DFT results

[DFT (PBEsol)] AgSn2TeSe3 (R-3m, rhombohedral), neutral Sn antisite on the Te site (SnTe), 28-atom cell, chemical potentials of the pure elements: formation energy = 0.66 eV
[r2SCAN meta-GGA] Mo2Ir3Co3 (Pm), neutral Ir-on-Co antisite (site 1 of 3), 32-atom cell, from the pure elements: formation energy = -0.52 eV
[r2SCAN meta-GGA] Pb3SnSe4 (I4/mmm, tetragonal), neutral interstitial Li (Li_i), 32-atom cell, chemical potentials of the pure elements: formation energy = -0.41 eV
[TPSS] InGa2Al3Sb6 (Pm), neutral Ga vacancy (site 1 of 2), 48-atom cell, from the pure elements (remark: doubtful: it includes the strain energy of another functional's geometry): formation energy = 1.92 eV
[optB88-vdW] CuGePSe (R3m), neutral Se-on-Cu antisite, 28-atom cell, from the pure elements (remark: doubtful: it includes the strain energy of another functional's geometry): formation energy = 2.41 eV
[HSE06 hybrid DFT] BaSr8As6 (R-3, rhombohedral), neutral Sr vacancy (VSr) (12-fold site), 30-atom cell, chemical potentials of the pure elements (remark: doubtful: it includes the strain energy of another functional's geometry): formation energy = 3.20 eV
[HSE06 hybrid DFT] Ba3CaFe2O9 (P-3m1, trigonal), neutral Ca antisite on the Ba site (CaBa) (site 1 of 2), 30-atom cell, chemical potentials of the pure elements (remark: doubtful: it includes the strain energy of another functional's geometry): formation energy = 0.41 eV
[DFT (PBEsol)] Mg6ZnAl (P-6m2, hexagonal), neutral Zn vacancy (VZn), 48-atom cell, chemical potentials of the pure elements: formation energy = 0.90 eV
[DFT-LDA] Mg2Cd2Se3Te (Cm, monoclinic), neutral Cd antisite on the Mg site (CdMg) (site 1 of 2), 32-atom cell, chemical potentials of the pure elements (remark: doubtful: it includes the strain energy of another functional's geometry): formation energy = 1.35 eV
[r2SCAN meta-GGA] Au3TaSe4 (P-43m, cubic), neutral Ta vacancy (VTa), 32-atom cell, chemical potentials of the pure elements: formation energy = 4.55 eV
[r2SCAN meta-GGA] PdAu6Cu (P4/mmm, tetragonal), neutral Au vacancy (VAu) (next to 8 Au and 4 Cu), 32-atom cell, chemical potentials of the pure elements: formation energy = 0.57 eV
[SevenNet-0 (machine-learned potential)] Ba4P2S (I41/amd), neutral Ba vacancy, 28-atom cell, from the pure elements: formation energy = 3.41 eV